Simulation summary

Within DFT (r2SCAN), the zinc manganese sulfide Zn3MnS4 in P-43m, #215 is found to have a largest spin magnetic moment in an atom-centered sphere of 4.18 μB.
Within DFT (r2SCAN), FeIr2 in P-3m1 is found to have a largest spin magnetic moment in an atom-centered sphere of 3.06 μB.
the potassium manganese hydride K3MnH5 in I4/mcm, #140 was studied in DFT (r2SCAN), where its largest spin magnetic moment in an atom-centered sphere equals 3.40 μB.
Cu1 O12 P3 Ti1 Zn1 in R3c, #161 was studied in DFT (r2SCAN), where its largest spin magnetic moment in an atom-centered sphere equals 1.08 μB, its mean spin-splitting energy over the uppermost 1 eV of the occupied bands equals 0.009 eV, its average spin splitting within 1 eV above the conduction band minimum equals 0.004 eV and its energy change from the most favourable altermagnetic order to the most favourable competing order equals 12 meV per magnetic atom.
the sodium manganese indium chloride NaMnIn2Cl5 in Cmc2_1, #36 was studied in r2SCAN+U+rVV10, where its largest spin magnetic moment in an atom-centered sphere equals 4.38 μB and its energy change from the most favourable altermagnetic order to the most favourable competing order equals -15 meV per magnetic atom.
the Ba-Al-Sn compound Ba8AlSn2 in C2/m, #12 was studied in DFT (r2SCAN), where its largest spin magnetic moment in an atom-centered sphere equals 0.28 μB.
the cesium copper manganese chloride Cs2Cu2MnCl6 in C2/m, #12 was studied in r2SCAN+U+rVV10, where its largest spin magnetic moment in an atom-centered sphere equals 4.47 μB.
Within r2SCAN+U, BaLaCrO4 in I4mm is found to have a largest spin magnetic moment in an atom-centered sphere of 2.37 μB.
the bismuth manganese palladium oxide Bi2MnPdO6 in R3, #146 was studied in r2SCAN+U, where its largest spin magnetic moment in an atom-centered sphere equals 3.87 μB.
Within DFT (r2SCAN), the chromium rhodium arsenide CrRh5As in P4/mmm, #123 is found to have a largest spin magnetic moment in an atom-centered sphere of 2.39 μB.
Cl4 I2 K2 Re1 in I4/mmm, #139 was studied in r2SCAN+rVV10, where its largest spin magnetic moment in an atom-centered sphere equals 1.81 μB.
FeRuS2 in P-4m2 was studied in r2SCAN+rVV10, where its largest spin magnetic moment in an atom-centered sphere equals 2.43 μB.
the sodium lithium neptunium oxide NaLiNpO4 in Imma, #74 was studied in r2SCAN+U, where its largest spin magnetic moment in an atom-centered sphere equals 0.91 μB and its energy change from the most favourable altermagnetic order to the most favourable competing order equals -0.5 meV per magnetic atom.
Sr4MnTi3O12 in Im-3m was studied in r2SCAN+U, where its largest spin magnetic moment in an atom-centered sphere equals 2.58 μB.
the mercury cobalt chloride HgCo2Cl6 in C2/c, #15 was studied in r2SCAN+U+rVV10, where its largest spin magnetic moment in an atom-centered sphere equals 2.57 μB and its energy change from the most favourable altermagnetic order to the most favourable competing order equals -0.7 meV per magnetic atom.
the copper manganese scandium selenide CuMnScSe3 in P2_1/m, #11 was studied in DFT (r2SCAN), where its largest spin magnetic moment in an atom-centered sphere equals 4.46 μB.
the V-Mo-Pd compound V2MoPd in P4/mmm, #123 was studied in DFT (r2SCAN), where its largest spin magnetic moment in an atom-centered sphere equals 0.87 μB.
Within r2SCAN+U, BaFe(PO4)F2 in P21/c is found to have a largest spin magnetic moment in an atom-centered sphere of 4.05 μB and an energy change from the most favourable altermagnetic order to the most favourable competing order of -1.0 meV per magnetic atom.
Within DFT (r2SCAN), the Mn-Ir-Al compound MnIr2Al8 in Immm, #71 is found to have a largest spin magnetic moment in an atom-centered sphere of 2.58 μB.
Within DFT (r2SCAN), Co1 N2 O1 Sr3 in P4/mmm, #123 is found to have a largest spin magnetic moment in an atom-centered sphere of 2.06 μB.
Within DFT (r2SCAN), the cesium chromium hydride CsCrH3 in P6_3/mmc, #194 is found to have a largest spin magnetic moment in an atom-centered sphere of 2.83 μB.
CsBiCo2Br8 in R-3 was studied in r2SCAN+U+rVV10, where its largest spin magnetic moment in an atom-centered sphere equals 2.57 μB.
Br6 H1 Np1 in C2/m, #12 was studied in r2SCAN+rVV10, where its largest spin magnetic moment in an atom-centered sphere equals 2.36 μB.
Ba3 Co1 F1 N2 in P4/mmm, #123 was studied in DFT (r2SCAN), where its largest spin magnetic moment in an atom-centered sphere equals 1.72 μB.
Within DFT (r2SCAN), the La-Mn-Pd-Sn compound La2MnPd3Sn4 in P-4m2, #115 is found to have a largest spin magnetic moment in an atom-centered sphere of 4.06 μB.
Within DFT (r2SCAN), the Eu-Pd compound EuPd in Cmcm, #63 is found to have a largest spin magnetic moment in an atom-centered sphere of 6.79 μB.
Within DFT (r2SCAN), the Y-Co-In compound Y3CoIn in P-1, #2 is found to have a largest spin magnetic moment in an atom-centered sphere of 1.30 μB.
cubic Mn3B7O13I boracite was studied in r2SCAN+U, where its largest spin magnetic moment in an atom-centered sphere equals 4.21 μB, its mean spin-splitting energy over the uppermost 1 eV of the occupied bands equals 0.002 eV, its average spin splitting within 1 eV above the conduction band minimum equals 0.002 eV and its energy change from the most favourable altermagnetic order to the most favourable competing order equals 4.8 meV per magnetic atom.
the potassium gold uranium telluride K2Au2UTe4 in C2/m, #12 was studied in r2SCAN+rVV10, where its largest spin magnetic moment in an atom-centered sphere equals 2.23 μB.
the copper cobalt fluoride Cu2CoF6 in P-1, #2 was studied in r2SCAN+U, where its largest spin magnetic moment in an atom-centered sphere equals 2.60 μB and its energy change from the most favourable altermagnetic order to the most favourable competing order equals -9.0 meV per magnetic atom.
the Ti-Nb-Pt compound Ti4NbPt5 in P4/mmm, #123 was studied in DFT (r2SCAN), where its largest spin magnetic moment in an atom-centered sphere equals 0.62 μB.
Within r2SCAN+U, the gallium aluminum chromium oxide Ga2AlCrO6 in R3, #146 is found to have a largest spin magnetic moment in an atom-centered sphere of 2.43 μB.